Zr(NMe2)4 adsorbed on a free monolayer of WSe2 (coverage 0.66 per nm², intact) was studied in r2SCAN+rVV10 (remark: not checked against measurements), where its adsorbate binding energy Eb (more negative = stronger binding) equals -0.77 eV.
Within r2SCAN on HSE06 geometries, In_P in zinc-blende InP (charge +2, spin 1, about C3v symmetry, nucleus: P with 4 In at 2.54 to 2.55 Å, 8.39 Å from the atom with the most spin, mean of 6 alike) (remark: the ground state is unsure; the isotropic part lacks core polarization) is found to have an A_iso(³¹P) of 11.6 MHz and a b(³¹P) (A∥ = a + 2b) of 2.66 MHz.
A Cl atom (bonded to Ta; Cl-Ta 2.44 Å) of intact adsorbed TaCl5 on bare (0001) surface of α-Al2O3 (surface concentration Γ = 0.73 nm⁻²) was studied in PBEsol ΔSCF on r2SCAN+rVV10 geometries (remark: not checked against measurements), where its Cl 2p3/2 BE shift from the 5-atom average of Cl bonded to Ta in gas-phase TaCl5 equals -3.02 eV.
Within optB88-vdW//rev-vdW-DF2, conversion of surface-bound cyclo[CH(O)CHCHCHCH] to cyclo[CCHCH(O)CHCH] by O adatoms, with OH* as co-product, on Ir(100) (remark: not checked against measurements) is found to have an energy change of the surface reaction, each species adsorbed on its own of 0.36 eV.
Within optB88-vdW//rev-vdW-DF2, Si2Cl6 on Si-terminated CoSi2(111) pre-covered with 2.7 EtCp nm⁻² (periodic surface cell of 1.49 square nanometres) (remark: the same calculation in rev-vdW-DF2 missed its lab check on clean surfaces; the clean surface's cell may differ in width) is found to have a shift in adsorption energy vs. the clean surface (positive if weaker) of 0.03 eV.
Within PBEsol on HSE06 geometries, Pt_Zn in B4 OZn (charge -1, spin 1/2, about Cs symmetry, nucleus: Zn with 4 O at 1.95 to 2.02 Å, 3.73 Å from the atom with the most spin) is found to have a ⁶⁷Zn electric quadrupole coupling e²qQ/h of 9.28 MHz and a spin density integrated over the atom's Voronoi cell of 0.011 electrons.
The S_O–Fe_Ga pair in β-Ga2O3 (charge 0, spin 5/2, on the O site with 3 Ga at a mean 1.91 Å and the Ga site with 6 O at a mean 2.00 Å, about C1 symmetry, nucleus: Ga with 4 O at 1.83 to 1.86 Å, 3.35 Å from the atom with the most spin) was studied in PBEsol on HSE06 geometries (remark: the isotropic part lacks core polarization), where its A_iso(⁶⁹Ga) equals 10.9 MHz and its ⁶⁹Ga anisotropic hyperfine parameter b (A∥ = a + 2b) equals 0.83 MHz.
Within ωB97M-V//ωB97X-D3(BJ), the gas-phase conversion of VOCl3 to VO(N(CH3)2)Cl2 by SiH3N(CH3)2 with SiH3Cl as the byproduct (remark: not checked against measurements) is found to have a Δ‡H at 298 K (singlet PES, referenced to separated reactants) of 17.5 kJ/mol.
Within collision-limit rate theory on r2SCAN-D4//ωB97X-D3(BJ), the gas-phase ligand exchange MnCp2 + Al(CH3)3 → Mn(CH3)Cp + Al(CH3)2Cp (remark: not checked against measurements; no saddle was found, and the real rate may be far lower; a ground state's spin is unsure) is found to have an upper bound on log10 k_HPL at 100 °C (k in cm³/molecule/s) of -16.2, an upper bound on log10 k_HPL at 200 °C (k in cm³/molecule/s) of -14.7, an upper bound on log10 k_HPL at 300 °C (k in cm³/molecule/s) of -13.7 and an upper bound on log10 k_HPL at 400 °C (k in cm³/molecule/s) of -12.9.
Solute Rh atoms in NTi2 [P42/mnm, tetragonal] (chemical-potential range limited by precipitation of the pure elements or by vacancies forming spontaneously, without other compounds as competing phases) was studied in RPBE on r2SCAN geometries (remark: not checked against measurements), where its equilibrium interstitial diffusion activation energy Q in the Ti-rich limit, measured from its lowest-energy site equals 1.93 eV and its equilibrium interstitial diffusion activation energy Q in the N-rich limit, measured from its lowest-energy site equals 3.70 eV.
Within r2SCAN ΔSCF on r2SCAN+rVV10 geometries, a surface Hf atom (bonded to 6 O, and to Cl of the adsorbate; 1.1 Å below the adsorbate-free surface's top heavy atom) beside the adsorbed product of the step O-H* + AlMe2Cl → O-AlMeCl* + CH4 on hydroxylated monoclinic HfO2(001), with 7.6 bridging OH per nm² (coverage 0.95 per nm²) (remark: its lab check passed, but had no case like this; its calibration, in a metal, may not carry over; the product may have lower forms; less sure for a transition metal in a compound) is found to have a binding energy Eb of the hafnium 4f7/2 level with respect to the vacuum level of the surface without adsorbates (calibrated to one measured line) of 21.43 eV.
P_N in β-N4Si3 (Wyckoff 6h N site, charge state -2, off-centre P) was studied in r²SCAN, where its distance r(P–Si) to the 2 nearest Si atoms adjacent to P or to its site before relaxation equals 2.11 Å, its P–Si stretching force constant for the 2 nearest Si atoms among the neighbors of P and of its initial site equals 15.5 eV/Å², its 3rd shortest P–Si distance, counting neighbors of P and of its unrelaxed position equals 2.16 Å and its stretching constant k(P–Si) for the 3rd nearest Si among atoms neighboring P or its starting site equals 11.7 eV/Å².
Within HISS, the H_i–Sn_Si pair in α-quartz O2Si [P3221, trigonal] (total magnetization (μB): 0 for q = +1, 1 for q = 0) (remark: one vibration describes it poorly; such barriers missed their lab check, and real ones can be far lower) is found to have a classical hole capture barrier at charge 0 from the configuration coordinate diagram of 2.08 eV and a Marcus hole-capture barrier, q = 0 of 0.91 eV.
Within r2SCAN+rVV10, antipolar orthorhombic (Pbca) Hf0.5Zr0.5O2 doped with 6.25 cat.% Tm, charge-compensated by oxygen vacancies on 1.56% of the O sites (relaxed lattice parameters and positions (zero stress), one Hf15Zr15Tm2O63 SQS, no configurational averaging) is found to have an effective coordination number of oxygen of 3.4 and an average bond length of O of 2.141 Å.
InAlP2 (P-4m2) with 6.25% Ge substitution for P (1.4×10²¹ cm⁻³) (ordered alloy supercell, periodic charge-neutral doping, pristine r2SCAN lattice constants, SOC not included) was studied in HSE06 on r2SCAN geometries (remark: not checked against measurements; its carriers are neither clearly free nor bound; the valence band edge is ill-defined), where its doping-induced valence-band-edge shift ΔEv for the lowest split component (minority spin) equals -0.306 eV, its spectral weight of the lowest sublevel of the split VB edge for minority spin equals 23 %, its energy of the second-lowest minority-spin VBM-derived level relative to the undoped VBM equals 0.253 eV, its spectral weight of the second-lowest-energy component of the split valence band maximum in the minority-spin channel equals 42 %, its shift on doping of the third-lowest level into which the valence band edge splits, minority spin equals 0.928 eV and its spectral weight of the third-lowest level into which the valence band edge splits, minority spin equals 26 %.
Mg on Al's site near the interface of amorphous Al2O3 on amorphous InGa3Zn2O8 (0.0 Å into the amorphous InGa3Zn2O8 from interface 1, at a site bonded to 5 O) was studied in r²SCAN (remark: one site in one model; one charge is only metastable; the glass itself may hold the carrier; involves a charge at which the stack's own anions bond to each other; the same calculation in HSE06 missed its lab check), where its ε(+1/-1) − E_VBM, a-InGa3Zn2O8 equals -0.04 eV.
Within r²SCAN, interstitial Cl in amorphous In-Ga-Zn oxide (In:Ga:Zn = 2:3:1) (charge -1, as a chloride ion, with Cl bonded to In at 2.55 Å, In at 2.76 Å) (remark: a learned potential made the glass) is found to have a wavenumber of the highest harmonic normal mode of the defect in a frozen host of 243 cm-1 and a net atomic charge of that Cl from Bader analysis of -0.69 e.
Pd_i in Si2Ti [Cmcm, orthorhombic] was studied in PBEsol on r2SCAN geometries (remark: not checked against measurements), where its Pd defect formation energy (reference: elemental bulk Pd) equals 1.66 eV.
Within r²SCAN, P bound to the Ta vacancy in Si2Ta [P6222, hexagonal] (P adjacent to 7 Si and 2 Ta) is found to have a Bader charge on P of -1.00 e and a P Bader volume of 16.5 Å3.
the product complex of the gas-phase ligand exchange WCl6 + Al(N(CH3)2)3 → W(N(CH3)2)Cl5 + Al(N(CH3)2)2Cl (singlet) was studied in ωB97X-D3(BJ), where its entropy relative to the separated reactants at 298 K and 1 bar equals -147.7 J/(mol K), its d(Cl–Al) of the additional bond between the reactants equals 2.46 Å, its MBO of the extra Cl–Al bond between the two reactants equals 0.43 and its net charge of the first reactant fragment from Hirshfeld population analysis equals -0.15 e.
Within PBEsol on HSE06 geometries, the In_Ga–Fe_Ga pair in alpha-GaN (charge +1, spin 2, about Cs symmetry, nucleus: In with 4 N at 2.09 to 2.16 Å, part of the defect, 3.2 Å from the atom with the most spin) (remark: the isotropic part lacks core polarization) is found to have an isotropic hyperfine coupling constant a_iso for ¹¹⁵In of 14.4 MHz and an anisotropic ¹¹⁵In hyperfine interaction constant b (A∥ = a + 2b) of 1.05 MHz.
Within RPBE//rev-vdW-DF2, CH2C* → CHC* + H* on Al/Ru-terminated RuAl(110) is found to have a forward barrier Ea,fwd, referenced to the adsorbed reactant of 0.78 eV.
Within HSE06 on r2SCAN geometries, an O atom (bonded to 4 In; 3.81 Å from the defect) (the lower in coupling of 2 such) at an O vacancy holding one H (charge -1; as H on metal; the missing O was bonded to 1 In and 2 Ga; nearest metals Ga at 1.6 Å, In at 1.7 Å, Ga at 2.1 Å, In at 3.5 Å and In at 3.6 Å) in amorphous indium gallium zinc oxide with an atomic ratio of In:Ga:Zn = 4:1:1 (remark: such values missed their lab check; a learned potential made the glass; it may ionize in a larger cell; metals trap two of the electrons, and in HSE06 such forms are almost never as stable as charge +1) is found to have an electric quadrupole coupling constant C_Q of the O-17 nucleus of -1.97 MHz.
Within HISS, V_O near the HfO2/InP(001) interface (In-terminated InP) (1.2 Å into the amorphous HfO2 from interface 1, the upper cation-terminated (001) face of InP against HfO2, at a site bonded to 2 Hf + 1 In) (remark: one site in one model; a nearby site is lower; a lower state of another sort isn't counted; a lower structure may be missing; the same calculation in HSE06 missed its lab check) is found to have an effective electron correlation energy, U_eff, of the defect in charge state +1 of -0.06 eV.
the reaction Si2H6* → 2 SiH3* on Ni-terminated δ-Ni2Si(100) (axes b < a < c) precovered with 2.9 PF3 per nm² (periodic surface cell of 1.05 square nanometres) was studied in harmonic transition-state theory on optB88-vdW//rev-vdW-DF2 (remark: the same calculation in rev-vdW-DF2 missed its lab check on clean surfaces' barriers; the barrier may be too high, as the path starts above the reactants' lowest state; the saddle has no imaginary mode on a rigid slab; the layer rearranges into a higher form than its reference, and a lower one may exist; the barrier may be too low, as DFT didn't follow the whole path; an earlier saddle may be higher), where its log₁₀ of the reaction probability per gas-surface collision at 300 °C, without blocking by the layer equals 0.0.
Within TASK on r2SCAN geometries, α-Ga2O3 (R-3c) with Ge at 3.12% of the Ga positions and a dopant density of 1.3 × 10²¹ /cm³ (periodically repeated neutral dopants, lattice constants fixed at the undoped r2SCAN values, no SOC) (remark: not checked against measurements) is found to have a VBM energy of the doped crystal relative to the pristine VBM, after alignment at the host cores of -0.039 eV, an unfolded spectral weight of the valence band maximum of 98 %, a projection of the VBM state onto Ge of 0.0 %, a doping-induced conduction band edge shift (aligned at the host cores) of -0.171 eV, a retained spectral weight at the conduction band minimum (CBM) of 98 % and a Ge contribution to the conduction band minimum of 4.3 %.
the reaction SiH2I2* → SiHI2* + H* on Si-terminated IrSi(011) (axes b < a < c) precovered with 4.4 PF3 per nm² (1.57 nm² cell) was studied in harmonic transition-state theory on r2SCAN+rVV10//rev-vdW-DF2 (remark: the same calculation in rev-vdW-DF2 missed its lab check on clean surfaces' barriers; the barrier may be too low, as DFT didn't follow the whole path), where its decadic logarithm of the forward rate coefficient in s⁻¹ at 200 °C equals -1.9, its decadic logarithm of the forward rate coefficient in s⁻¹ at 300 °C equals 0.6, its decadic logarithm of the forward rate coefficient in s⁻¹ at 400 °C equals 2.3 and its log₁₀ of the reaction probability per gas-surface collision at 300 °C, without blocking by the layer equals -13.0.
Within r²SCAN, the La_Hf–B_Si pair in hafnon (HfO4Si) (charge 0, Cs symmetry, local vibrational mode: the 2nd highest of 3) (remark: may lie within the host's longitudinal optical band) is found to have a fraction of the mode's kinetic energy localized on the defect's B atom of 0.44, a fractional contribution to the mode's kinetic energy from the larger contributor of 2 oxygen atoms 1.38 Å from the defect's boron of 0.13, a proportion of the vibrational mode's kinetic energy carried by an O neighbour 1.38 Å away from the B of the defect (lesser share of 2 such neighbours) of 0.13, a fraction of the mode's kinetic energy on one O atom 1.50 Å from the defect B atom of 0.03 and an angle between the c axis and the displacement of the defect B atom of 10 °.
Within PBEsol + Kubo-Greenwood, amorphous-phase W48B12N40 (simulated melt quench, clamped nuclei) (remark: the same calculation in r2SCAN missed its lab check on glasses; some light atoms bonded to each other; not fully relaxed; a learned potential made the glass) is found to have a residual resistivity ρ0 of 256 μΩ-cm.
Within rev-vdW-DF2, an ordered monolayer of the phosphonic acid C4H11O3P (R-PO(OH)2 → RPO3H* + ½ H2, R = butyl) on bare Ti(0001) (3.37 molecules per nm², 1 per cell) (remark: this kind of calculation missed its lab check; r2SCAN+rVV10's magnetism here may be an artefact; such changes were mostly too negative; a packing that reacted further is lower, so the layer may not last; without spin, though the layer may be magnetic) is found to have a ΔWF upon coating of -1.89 eV.
Within RPBE, Zr at the coincidence interface of Ru(0001) with Ti-terminated TiN(111) (one solute atom per 1.01 nm², matched at 16:13 surface cells, rotated by 13.9°, TiN strained by 0.3% and 0.3%) (remark: the same calculation in r2SCAN missed its lab check; an idealized interface, with no sites tried inside the TiN; the conductor would break within itself first) is found to have a Rice-Wang ΔW_sep per solute, solute retained on the cleaved TiN surface (< 0 embrittling) of 1.34 eV.
ZB AlN containing 16.7% indium and 16.7% lanthanum (cation basis) (relaxed lattice parameters and positions (zero stress), one Al32In8La8N48 SQS, no configurational averaging) was studied in r²SCAN (remark: not checked against measurements; sensitive to the k-mesh or electronic state), where its relative energy with respect to the wurtzite phase equals 30.1 meV per formula unit.